Within DFT-r2SCAN, monoclinic La₂CdRhO₆ [P2₁/c] is found to have an average La Bader charge of 2.16 e, an average Cd Bader charge of 1.29 e, an average Rh Bader charge of 1.59 e and an average O Bader charge of -1.20 e.